Computed values

GGA-PBEsol run on rhombohedral Sc2ZnAl3 (R-3m, rhombohedral) finished: wavenumber of the lowest-lying optical phonon at the Brillouin zone centre (negative if imaginary) = 118.3 1/cm, phonon-induced electrical resistivity parallel to the basal plane at 300 K = 22.74 μΩ cm, phonon-limited electrical resistivity ρc at 300 K = 18.53 μΩ cm, λ = 0.297, electron mean free path λ (300 K) = 6.319 nm
GGA-PBEsol run on V3N2 (R-3c) finished: wavenumber of the lowest-lying optical phonon at the Brillouin zone centre (negative if imaginary) = 219.8 1/cm, phonon-induced electrical resistivity parallel to the basal plane at 300 K = 47.92 μΩ cm, phonon-limited electrical resistivity ρc at 300 K = 42.90 μΩ cm, λ = 0.595, electron mean free path λ (300 K) = 2.529 nm
optPBE-vdW run on Ga4Te3Se (P3m1), at 6 GPa finished: wavenumber of the lowest-lying optical phonon at the Brillouin zone centre (negative if imaginary) = 30.99 1/cm
GGA-PBEsol run on rhombohedral Zr3N2 (R-3m, rhombohedral), in the Ti3N2 lattice finished: wavenumber of the lowest-lying optical phonon at the Brillouin zone centre (negative if imaginary) = 163.8 1/cm